Simulation summary

a-InGaZnO4 (6.9 OH/nm²), band of the O-H stretch of OH bonded to Ga and In (2 modes per cell) at the reacting site before the step O-H* + O-AlCl2* → (O)2AlCl* + HCl (earlier: AlCl3 monomer binds at O-H and loses Cl as HCl), in-plane cell area of 1.2 nm² by DFT (PBEsol) (remark: one small patch, and a learned potential made the glass; other bonds also changed, which the equation doesn't show) => average length of the bonds undergoing the stretching vibration 0.977 angstrom
α-cristobalite SiO2(101) with a single-silanol density of 4.9 nm⁻², band of the antisymmetric N-C stretch of CH3 bonded to N (mixed with the rock of CH3 bonded to N; the lower in wavenumber of 2 such; one mode per cell) at the reacting site after the step O-H* + HfCp(NMe2)3 → O-Hf(C5H5)(NMe2)2* + HNMe2, in-plane cell area of 1.6 nm² by rev-vdW-DF2 (remark: the product may have lower forms) => average length of the bonds undergoing the stretching vibration 1.467 angstrom
Si(001)-2x1 with a chemisorbed Cl layer, band of the symmetric Si-Cl stretch of Cl bonded to Si (mixed with the Ge-Si stretch of Si bonded to three Cl and Ge; one mode per cell) at the reacting site after the step SiCl2(g) + Cl* → SiCl3* (at a surface Ge atom next to Ge), in-plane cell area of 2.4 nm² by r2SCAN+rVV10 (remark: the product may have lower forms) => average length of the bonds undergoing the stretching vibration 2.035 angstrom, interatomic force constant along the bond axis, from the Cartesian Hessian 15.3 eV/Å², participation of the named motion in the band 72 %
bare Rh(111), band of the antisymmetric Rh-C stretch of C bonded to O and three Rh (mixed with the skeletal bend at C bonded to O and three Rh; skeletal bend at Rh bonded to C and 9 Rh; 2 modes per cell) at the reacting site after the step CoCp(CO)2 → Co(C5H5)(CO)* + CO*, 1.0 nm² cell by DFT (PBEsol) (remark: the product may have lower forms) => average length of the bonds undergoing the stretching vibration 2.057 angstrom
clean Ru(0001) surface, band of the antisymmetric C-H stretch of CH3 bonded to three Ru (2 modes per cell) at the reacting site after the step OMe* → O* + CH3* (earlier: OMe is adsorbed alone), in-plane cell area of 1.0 nm² by rev-vdW-DF2 (remark: the product may have lower forms) => average length of the bonds undergoing the stretching vibration 1.125 angstrom
clean Al(111) surface, band of the antisymmetric C-H stretch of CH3 bonded to N (the higher in wavenumber of 2 such; 10 modes per cell) at the reacting site after the step Hf(NMe2)4 → Hf(NMe2)3* + NMe2*, in-plane cell area of 1.1 nm² by rev-vdW-DF2 (remark: the product may have lower forms) => average length of the bonds undergoing the stretching vibration 1.105 angstrom
β-Si3N4(0001) with 6.0 NH2/nm² and 6.0 NH/nm², band of the Mo-C stretch of C bonded to Mo and O (mixed with the torsion of NH2 bonded to Si; the lower in wavenumber of 2 such; one mode per cell) at the reacting site after the step Mo(CO)6 → Mo(CO)5* + CO, in-plane cell area of 1.5 nm² by r2SCAN+rVV10 (remark: the product may have lower forms) => average length of the bonds undergoing the stretching vibration 2.025 angstrom, interatomic force constant along the bond axis, from the Cartesian Hessian 5.6 eV/Å²
Si0.5Ge0.5(100), with OH on each dimer's Si and H on its Ge, on alternate sides of the row, band of the O-H stretch of OH bonded to Si (3 modes per cell) at the reacting site before the step O-H* + HfCl4 → O-HfCl3* + HCl, 1.2 nm² cell by r2SCAN+rVV10 (remark: one random arrangement of the alloy) => average length of the bonds undergoing the stretching vibration 0.962 angstrom, interatomic force constant along the bond axis, from the Cartesian Hessian 49.6 eV/Å²